formula, case, theory, remark, lower limit of log10 of the uptake rate on Cu(111) over that on ZrO2 (150 °C), upper limit of log10 of the uptake rate on Cu(111) over that on ZrO2 (150 °C)
pristine Cu(111) against hydroxylated m-ZrO2(-111) carrying 4.5 μ-OH per nm², "initial uptake of HfCl4 after the inhibitor (dimethylamino)trimethylsilane (100 Pa; a full layer wherever it stays), precursor supplied at 10 Pa", transition-state theory on rev-vdW-DF2//r2SCAN+rVV10 (no better than guessing on published processes), "this method missed its lab check on sticking probabilities; first steps on ideal surfaces, not a film's selectivity; the limits are for a further step that takes 1 s or no time; this approach missed its lab check on selectivity", 5.0, 13.8